Simulation summary

crystal, system, method, remark, result
single-silanol-terminated (101) surface of α-cristobalite SiO2 with a hydroxyl density of 4.9 nm⁻², "etch step (*O)3Si(CH3) + HCl(g) → (*O)2SiCl(CH3) + *OH (HCl breaking the Si-O back bond), cell area 1.63 nm²", HSE06-D3(BJ)//r²SCAN+rVV10, -, "theoretical band gap of the thin slab before the reaction step, including surface states 7.56 eV; vacuum-referenced highest occupied eigenvalue of the slab prior to the step -8.83 eV; vacuum-referenced lowest unoccupied eigenvalue of the slab prior to the step -1.27 eV; theoretical gap between the highest occupied and lowest unoccupied levels of the thin slab at the TS, including surface states 6.64 eV; theoretical energy gap E_g of the thin slab with its surface states after reaction, before product desorption 7.60 eV"
otherwise passivated Si(001)-(2×1):H surface, "reaction B(CH3)3(g) → B(CH3)2* + CH3* (dissociative adsorption) at the two atoms of one dimer (bare Si and bare Si), cell area 2.36 nm²", r²SCAN+rVV10, "its k-points omit Γ, so the gap may be too wide", theoretical thin-slab band gap including surface states before the reaction 1.17 eV; theoretical gap between the highest occupied and lowest unoccupied levels of the thin slab at the transition state (surface states included) 1.77 eV; theoretical band gap E_g of the thin slab with its surface states in the product-adsorbed configuration 1.97 eV
Ge(110) surface with each topmost Ge atom bonded to one H atom, "etch step (*Ge)(*GeH)2GeH + H2O(g) → (*Ge)(*GeH)GeH(OH) + *GeH2 (H2O breaking the Ge-Ge chain bond), cell area 1.36 nm²", HSE06-D3(BJ)//r²SCAN+rVV10, "its k-points omit Γ, so the gap may be too wide", "theoretical band gap of the thin slab before the reaction step, including surface states 2.47 eV; vacuum-referenced highest occupied eigenvalue of the slab prior to the step -5.13 eV; vacuum-referenced lowest unoccupied eigenvalue of the slab prior to the step -2.66 eV; theoretical gap between the highest occupied and lowest unoccupied levels of the thin slab at the TS, including surface states 2.38 eV; theoretical energy gap E_g of the thin slab with its surface states after reaction, before product desorption 2.44 eV"
"OH/H-terminated GaN(10-10) (one OH per surface Ga, one H per surface N)", "etch step *Ga + *OH + HBr(g) → *Ga-Br + H2O(g) (HBr turning OH into H2O), cell area 0.99 nm²", HSE06-D3(BJ)//r²SCAN+rVV10, the saddle covers only a later part of the step, "theoretical gap between the highest occupied and lowest unoccupied levels of the thin slab at the TS, including surface states 3.82 eV"
β-Si3N4(0001) with 6.0 × 10¹⁴ OH/cm² and 6.0 × 10¹⁴ NH/cm², "etch step (*N)2(*NH)SiF + H2O(g) → (*N)(*NH)SiF(OH) + *NH (H2O breaking the Si-N back bond (to *N)), cell area 1.50 nm²", HSE06-D3(BJ)//r²SCAN+rVV10, "one edge is a state of the slab's back; the surface is metastable, as it has a lower form", "theoretical band gap of the thin slab before the reaction step, including surface states 4.99 eV; vacuum-referenced highest occupied eigenvalue of the slab prior to the step -7.22 eV; vacuum-referenced lowest unoccupied eigenvalue of the slab prior to the step -2.22 eV; theoretical energy gap E_g of the thin slab with its surface states after reaction, before product desorption 5.02 eV"
"fluorinated monoclinic ZrO2(-111), with 18.0 F per nm²", "etch step HCl(g) → Cl (on 1 Zr) + H (on 1 O) (HCl splitting its H-Cl bond, starting over Zr and O), cell area 1.33 nm²", HSE06-D3(BJ)//r²SCAN+rVV10, "the saddle covers only a later part of the step; the surface is metastable, as it has a lower form", "theoretical gap between the highest occupied and lowest unoccupied levels of the thin slab at the TS, including surface states 5.00 eV"
"Si0.5Ge0.5(100)-(2×1), with one H on each dimer atom", "etch step (*Ge)(*GeH)(*Si)SiH + H2O2(g) → (*Ge)(*GeH)SiH(OH) + *Si(OH) (H2O2 breaking the Si-Si back bond), at the Si that starts bonded to H at 1.49, Si at 2.36, Ge at 2.40 and Ge at 2.45 Å, whose 2.36 Å bond breaks, 1.22 nm² cell", r²SCAN+rVV10, "its k-points omit Γ, so the gap may be too wide; one random arrangement of the alloy", "theoretical band gap of the thin slab before the reaction step, including surface states 1.68 eV; theoretical electronic gap of the thin product slab (surface states included, no gas-phase products present) 1.78 eV"